First-principles data

Q: What does r²SCAN give for GdCuO2 in R-3m?
A: The second-order elastic constant C33 is 264.4 GPa, the second-order elastic constant C44 is 12.52 GPa, the largest local spin magnetic moment μ_spin is 6.916 μB and the Poisson's ratio from the Hill-averaged bulk and shear moduli is 0.379.

Task: estimate the PBEsol result for the (100) surface of Sc5AsTe5 in C2/m (6.0 Å film).
Answer: surface energy per unit area 1.07 J/m2